DFT results

compound  space group  theory  energy of mixing ΔE_mix (reference states: BeMgSe₂ and BeCdSe₂, both in space group P4̄m2) [meV atom⁻¹]
beryllium magnesium cadmium selenide Be₃Mg₂CdSe₆  C2, No. 5  DFT-LDA  -1.899